Calculated properties

According to WC, Mo$_{2}$Nb (P$\bar{3}$m1) has a near-Fermi-level density of states (DOS, window half-width ≈ 0.2 eV) of 0.865 states/eV per atom.

At the DFT-PBE level, the (11$\bar{2}$0) surface of MoP (P$\bar{6}$m2) (9.7 Å thick film) shows a near-Fermi-level density of states (DOS, window half-width ≈ 0.2 eV) of 0.904 states/eV per atom.

At the DFT (LDA) level, the (0 0 1) surface of Al$_{2}$As$_{3}$Ga (Immm) (11.2 Å thick film) shows a near-Fermi-level density of states (DOS, window half-width ≈ 0.2 eV) of 0.383 states/eV per atom.

At the DFT-PBE level, the (10$\bar{1}$0) surface of La$_{2}$Sn (P6$_{3}$/mmc) (19.7 Å thick film) shows a near-Fermi-level density of states (DOS, window half-width ≈ 0.2 eV) of 1.215 states/eV per atom.

At the DFT-r2SCAN level, a thin (100)-oriented layer of CoF$_{4}$Mn (~10 Å thick ({110} of the parent tetragonal lattice), outermost F replaced by Br) shows a near-Fermi-level density of states (DOS, window half-width ≈ 0.2 eV) of 0.187 states/eV per atom, a spin polarisation of the electronic states near the Fermi level of -49.82 % and a maximum local spin moment of 4.232 μ_B.

At the SCC-DFTB (tight binding) level, 4H-Ag (P6$_{3}$/mmc) shows a near-Fermi-level density of states (DOS, window half-width ≈ 0.2 eV) of 0.347 states/eV per atom and a ⟨v$_{F}$⟩ of 11.40 10⁵ m/s.

At the DFT-r2SCAN level, the (1 1 0) surface of GePd$_{4}$Pt$_{2}$Si$_{2}$ (Amm2) (5.2 Å thick film) shows a near-Fermi-level density of states (DOS, window half-width ≈ 0.2 eV) of 0.413 states/eV per atom.

According to DFT-PBEsol, YPdGe (F-43m) has a near-Fermi-level density of states (DOS, window half-width ≈ 0.2 eV) of 1.164 states/eV per atom and a ⟨v$_{F}$⟩ of 2.528 10⁵ m/s.

At the DFT-PBEsol level, the (10$\bar{1}$0) surface of IrMo (R$\bar{3}$m) (4.7 Å thick film) shows a near-Fermi-level density of states (DOS, window half-width ≈ 0.2 eV) of 0.891 states/eV per atom.

According to DFT-PBE, the (001) surface of rock-salt InN (Fm-3m) (11.6 Å film) has a near-Fermi-level density of states (DOS, window half-width ≈ 0.2 eV) of 0.063 states/eV per atom.

According to DFT-PBE, a (110) film of CoCuAl2 (about 10 Å thick) has a near-Fermi-level density of states (DOS, window half-width ≈ 0.2 eV) of 0.478 states/eV per atom and a maximum local spin moment of 0.476 μ_B.

At the optB86b-vdW level, CaF2-type CoSi$_{2}$ shows a near-Fermi-level density of states (DOS, window half-width ≈ 0.2 eV) of 0.353 states/eV per atom and a ⟨v$_{F}$⟩ of 7.340 10⁵ m/s.

At the DFT-r2SCAN level, PdSe (P6$_{3}$/mmc) shows a near-Fermi-level density of states (DOS, window half-width ≈ 0.2 eV) of 0.436 states/eV per atom and a ⟨v$_{F}$⟩ of 4.935 10⁵ m/s.

At the DFT-PBEsol level, a thin (001)-oriented layer of Pt$_{4}$Ru (approximately 14 Å thick, {110} in cubic notation, with palladium replacing the outermost platinum) shows a near-Fermi-level density of states (DOS, window half-width ≈ 0.2 eV) of 1.134 states/eV per atom.

At the DFT (LDA) level, the (1 1 0) surface of Co (Fm$\bar{3}$m) (7.4 Å thick film) shows a near-Fermi-level density of states (DOS, window half-width ≈ 0.2 eV) of 1.030 states/eV per atom, a spin polarisation of the electronic states near the Fermi level of -72.67 % and a maximum local spin moment of 1.818 μ_B.

At the DFT-PBE level, the (11$\bar{2}$0) surface of InNTiZr (P$\bar{6}$m2) (6.4 Å thick film) shows a near-Fermi-level density of states (DOS, window half-width ≈ 0.2 eV) of 0.643 states/eV per atom.

According to DFT-PBE, the (1 1 0) surface of C$_{5}$Mo$_{6}$ (C2/m) (13.3 Å thick film) has a near-Fermi-level density of states (DOS, window half-width ≈ 0.2 eV) of 0.588 states/eV per atom.

At the DFT-PBE level, the (10$\bar{1}$0) surface of δ-AuSn (P6$_{3}$/mmc) (3.8 Å thick film) shows a near-Fermi-level density of states (DOS, window half-width ≈ 0.2 eV) of 0.663 states/eV per atom.

At the DFT-r2SCAN level, PtRu (P$\bar{6}$m2) shows a near-Fermi-level density of states (DOS, window half-width ≈ 0.2 eV) of 1.340 states/eV per atom and a ⟨v$_{F}$⟩ of 3.650 10⁵ m/s.

According to DFT-PBEsol, the (10-10) surface of Ta2N (P-31m) (4.6 Å film) has a near-Fermi-level density of states (DOS, window half-width ≈ 0.2 eV) of 0.721 states/eV per atom.

At the DFT-PBE level, NbRu$_{3}$Ta$_{2}$ (P4/mmm) shows a near-Fermi-level density of states (DOS, window half-width ≈ 0.2 eV) of 0.744 states/eV per atom.

At the DFT (LDA) level, CoNiSi$_{4}$ (R$\bar{3}$m) shows a near-Fermi-level density of states (DOS, window half-width ≈ 0.2 eV) of 0.178 states/eV per atom.

At the DFT-PBEsol level, the (1 0 0) surface of O$_{2}$V(R) (4.5 Å thick film) shows a near-Fermi-level density of states (DOS, window half-width ≈ 0.2 eV) of 0.399 states/eV per atom, a spin polarisation of the electronic states near the Fermi level of 98.10 % and a maximum local spin moment of 1.001 μ_B.

At the DFT-PBE level, rock salt NTi (Fm$\bar{3}$m) shows a near-Fermi-level density of states (DOS, window half-width ≈ 0.2 eV) of 0.422 states/eV per atom and a ⟨v$_{F}$⟩ of 7.051 10⁵ m/s.

According to DFT (LDA), HfSTe (P3m1) has a near-Fermi-level density of states (DOS, window half-width ≈ 0.2 eV) of 0.262 states/eV per atom and a ⟨v$_{F}$⟩ of 4.303 10⁵ m/s.

According to DFT-PBEsol, N$_{2}$TaW (P3m1) has a near-Fermi-level density of states (DOS, window half-width ≈ 0.2 eV) of 0.761 states/eV per atom and a ⟨v$_{F}$⟩ of 2.746 10⁵ m/s.

At the DFT (LDA) level, AlCoW (P3$_{1}$12) shows a near-Fermi-level density of states (DOS, window half-width ≈ 0.2 eV) of 0.697 states/eV per atom.

According to DFT (LDA), orthorhombic NiSi (Pnma) has a near-Fermi-level density of states (DOS, window half-width ≈ 0.2 eV) of 0.287 states/eV per atom.

At the DFT-r2SCAN level, the (010) surface of Ag2CuSn (P21/m) (4.6 Å film) shows a near-Fermi-level density of states (DOS, window half-width ≈ 0.2 eV) of 0.431 states/eV per atom.

According to DFT-PBEsol, the (1 0 0) surface of Ga$_{2}$Ta$_{3}$ (P4/mbm) (10.3 Å thick film) has a near-Fermi-level density of states (DOS, window half-width ≈ 0.2 eV) of 0.665 states/eV per atom.

According to DFT-PBEsol, MoN$_{2}$Ti (P$\bar{3}$m1) (remark: doubtful) has a near-Fermi-level density of states (DOS, window half-width ≈ 0.2 eV) of 0.269 states/eV per atom.

According to DFT-PBE, a thin (010)-oriented layer of MoW (approximately 9 Å thick, {110} in cubic notation, with niobium replacing the outermost molybdenum) has a near-Fermi-level density of states (DOS, window half-width ≈ 0.2 eV) of 0.705 states/eV per atom.